Calculated properties

TiMn2P2 (I4/mmm); SevenNet-l3i5 (machine-learned potential) (remark: doubtful: it relaxed to a cell whose proportions differ from the given one's by over 8%); isotropic shear modulus μ (Hill approximation) 20.33 GPa; polycrystalline Young's modulus (Hill) 59.32 GPa; stiffness matrix element C11 288.1 GPa; stiffness matrix element C12 255.2 GPa; stiffness matrix element C13 173.9 GPa; stiffness matrix element C33 389.2 GPa
tetragonal Fe4CoNi15 (#123); MEAM (force field); isotropic shear modulus μ (Hill approximation) 93.61 GPa; polycrystalline Young's modulus (Hill) 240.6 GPa; stiffness matrix element C11 281.1 GPa; stiffness matrix element C12 139.2 GPa; stiffness matrix element C13 139.0 GPa; stiffness matrix element C33 282.2 GPa
tetragonal AgScSiSe4 (#82); PET-OMAD-S (machine-learned potential); isotropic shear modulus μ (Hill approximation) 10.44 GPa; polycrystalline Young's modulus (Hill) 28.47 GPa; stiffness matrix element C11 45.53 GPa; stiffness matrix element C12 34.90 GPa; stiffness matrix element C13 27.30 GPa; stiffness matrix element C33 43.57 GPa
cubic Sc3FeIn (#221); PET-OMat-S (machine-learned potential); isotropic shear modulus μ (Hill approximation) 23.30 GPa; polycrystalline Young's modulus (Hill) 62.34 GPa; stiffness matrix element C11 102.6 GPa; stiffness matrix element C12 44.85 GPa; stiffness matrix element C44 20.16 GPa; Poisson's ratio (Voigt–Reuss–Hill average) 0.338
cubic Cs2KMoF6 (#225); DFT-HSE06; isotropic shear modulus μ (Hill approximation) 16.61 GPa; polycrystalline Young's modulus (Hill) 42.91 GPa; stiffness matrix element C11 70.10 GPa; stiffness matrix element C12 16.44 GPa; stiffness matrix element C44 11.93 GPa; largest local magnetic moment (spin contribution) 2.602 μB
tetragonal LuScRh2Te2 (#115); PET-OMat-S (machine-learned potential); isotropic shear modulus μ (Hill approximation) 54.69 GPa; polycrystalline Young's modulus (Hill) 140.7 GPa; stiffness matrix element C11 185.6 GPa; stiffness matrix element C12 69.29 GPa; stiffness matrix element C13 76.52 GPa; stiffness matrix element C33 173.5 GPa
Ni5Cu3 (Cmmm); EAM (force field); isotropic shear modulus μ (Hill approximation) 78.62 GPa; polycrystalline Young's modulus (Hill) 202.6 GPa; Poisson's ratio (Voigt–Reuss–Hill average) 0.288; isotropic aggregate VP 5.435 km s⁻¹; polycrystalline shear wave velocity 2.964 km s⁻¹; θD^el 439.5 K
triclinic C12H8N2S4 (#2); rVV10; isotropic shear modulus μ (Hill approximation) 8.50 GPa; polycrystalline Young's modulus (Hill) 22.24 GPa; Poisson's ratio (Voigt–Reuss–Hill average) 0.309
rhombohedral La3In3ZrTe8 (#166); DFT-PBEsol; isotropic shear modulus μ (Hill approximation) 18.78 GPa; polycrystalline Young's modulus (Hill) 45.39 GPa; stiffness matrix element C11 49.53 GPa; stiffness matrix element C12 10.92 GPa; stiffness matrix element C13 16.77 GPa; stiffness matrix element C33 45.89 GPa
rocksalt SrO; MACE-MPA-0 (machine-learned potential); isotropic shear modulus μ (Hill approximation) 56.56 GPa; polycrystalline Young's modulus (Hill) 139.2 GPa; stiffness matrix element C11 167.4 GPa; stiffness matrix element C12 45.58 GPa; stiffness matrix element C44 53.83 GPa; Poisson's ratio (Voigt–Reuss–Hill average) 0.231 [expt.: shear modulus = 59 GPa (cubic, polycrystal, 293 K), Young's modulus = 143 GPa (cubic, 293 K, polycrystal average from single-crystal data), C11 = 173 GPa (NaCl type, single crystal, 298 K, adiabatic), C12 = 45 GPa (NaCl type, single crystal, 298 K, adiabatic), C44 = 56 GPa, Poisson's ratio = 0.21 (cubic, 293 K, polycrystal average from single-crystal data)]
trigonal Ga3PAsSb (#156), P3m1 order with 25% unlike pairs; PET-MAD-S 1.6 (machine-learned potential); isotropic shear modulus μ (Hill approximation) 38.10 GPa; polycrystalline Young's modulus (Hill) 94.70 GPa; stiffness matrix element C11 115.6 GPa; stiffness matrix element C12 35.18 GPa; stiffness matrix element C13 29.56 GPa; stiffness matrix element C33 133.0 GPa
rhombohedral COSe (#160); rev-vdW-DF2; isotropic shear modulus μ (Hill approximation) 4.06 GPa; polycrystalline Young's modulus (Hill) 10.04 GPa; stiffness matrix element C11 10.63 GPa; stiffness matrix element C12 3.85 GPa; stiffness matrix element C13 0.90 GPa